1. Pd_Zr substitutional defect in amorphous Ni50Zr50, unweighted average over sites: r²SCAN (remark: a learned potential made the glass) Bader effective charge of Pd, positive for electron loss -0.99 e, atoms-in-molecules (AIM) volume of Pd 20.4 Å3, magnetic moment of Pd 0 Bohr magnetons, nearest-neighbour distance from Pd 2.60 angstrom